First-principles data

When the band of the Hf-O stretch of O bonded to Hf and O (mixed with the bend of OH bonded to Hf and Si; 2 modes per cell) at the reacting site after the step O-HfCl3* + H2O2 → O-HfCl2(OOH)* + HCl (earlier: HfCl4 binds at O-H and loses Cl as HCl) on α-cristobalite SiO₂(101) surface with 4.9 single silanol groups per nm² (1.6 nm² per periodic cell) is calculated with rev-vdW-DF2 (remark: not checked against measurements; the product may have lower forms; less sure, as it couples to atoms that were held), the per-cell infrared absorption intensity for light polarized normal to the surface is 2.5 km/mol. When the band of the scissor of NH2 bonded to Si (one mode per cell) at the reacting site before the step N-H* + B2H6 → N-B2H5* + H2 on β-Si₃N₄(0001) with NH₂ and NH coverages of 6.0 and 6.0 nm⁻² (1.5 nm² per periodic cell) is calculated with DFT-PBEsol (remark: not checked against measurements; rough, from few k-points), the absolute IR intensity A per cell (E ∥ surface, both directions summed) is 6.0 km/mol. When the band of the symmetric N-C stretch of CH3 bonded to N (one mode per cell) at the reacting site after the step SiMe3(NMe2) → SiMe3* + NMe2* on Ru(0001)-(2×2)-O (hcp hollow, 1/4 ML) (1.0 nm² per periodic cell) is calculated with r2SCAN+rVV10 (remark: not checked against measurements; the product may have lower forms), the per-cell infrared absorption intensity for light polarized normal to the surface is 8.2 km/mol. We ran DFT-PBEsol on the band of the Si-O stretch of O bonded to Ga and Si (mixed with the Ga-O stretch of O bonded to Ga and Si; one mode per cell) at the reacting site before the step O-H* + O-SiH3* → (O)2SiH2* + H2 (earlier: SiH3(NiPr2) binds at O-H and loses NiPr2 as HNiPr2) on amorphous InGaZnO₄ with a surface OH density of 6.9 nm⁻² (1.2 nm² per periodic cell) (remark: not checked against measurements; one small patch, and a learned potential made the glass) and found that its per-cell infrared absorption intensity for light polarized normal to the surface is 19 km/mol. When the band of the wag of GeH2 bonded to two Ge (one mode per cell) at the reacting site after the step Ge2H6(g) → Ge2H5* + H* (at the two atoms of one dimer (bare Ge and bare Ge)) on otherwise H-covered Si(001)-2×1 (2.4 nm² cell) is calculated with rev-vdW-DF2 (remark: not checked against measurements; the product may have lower forms), the per-cell infrared absorption intensity for light polarized normal to the surface is 37 km/mol. When the band of the bend of OH bonded to Al and Hf (the lower in wavenumber of 2 such; one mode per cell) at the reacting site after the step O-H* + HfCl4 → O-HfCl3* + HCl on hydroxylated α-Al₂O₃(11̄02) surface with 4.1 terminal and 4.1 bridging OH groups per nm² (1.2 nm² per periodic cell) is calculated with r2SCAN+rVV10 (remark: not checked against measurements; the product may have lower forms), the per-cell infrared absorption intensity for light polarized normal to the surface is 55 km/mol. We ran rev-vdW-DF2 on the band of the bend of OH bonded to two Hf (the 2nd highest in wavenumber of 5 such; one mode per cell) at the reacting site after the step O-H* + (O)2HfCl2* → (O)3HfCl* + HCl (earlier: HfCl4 binds at O-H and loses Cl as HCl, then the grafted group loses Cl as HCl to another O-H; one surface proton had also moved) on hydroxylated monoclinic HfO₂(001) (bridging OH density 7.6 nm⁻²) (1.1 nm² per periodic cell) (remark: not checked against measurements; the product may have lower forms) and found that its per-cell infrared absorption intensity for light polarized normal to the surface is 0.3 km/mol. When the band of the C-C stretch of CH3 bonded to C (mixed with the N-C stretch of CH3 bonded to N; the highest in wavenumber of 3 such; one mode per cell) at the reacting site after the step O-H* + Hf(NEtMe)4 → O-Hf(NEtMe)3* + HNEtMe on (2×1)-reconstructed Ge(100) surface with each dimer capped by one OH and one H and all OH on the same side of the row (1.3 nm² per periodic cell) is calculated with DFT-PBEsol (remark: not checked against measurements; the product may have lower forms), the per-cell infrared absorption intensity for light polarized normal to the surface is 0.5 km/mol.